Simulation summary

r2SCAN on HSE06 geometries predicts that O-site Se (SeO) in monoclinic zirconium oxide (net charge -1, electron spin 1/2, host O site with 3 bonds to Zr averaging 2.09 Å, symmetry close to C1) has a net unpaired spin on all oxygen atoms combined of 0.28 electrons, a net unpaired spin on all selenium atoms combined of 0.01 electrons and a net unpaired spin on all zirconium atoms combined of 0.72 electrons.